DFT results

DFT-HSE06 run on Ba2BiInO6 (Fm-3m) finished: calculated lowest direct bandgap = 0.89 eV
DFT-r2SCAN run on SiB20P20 (I-4m2, no. 119) finished: calculated lowest direct bandgap = 0.84 eV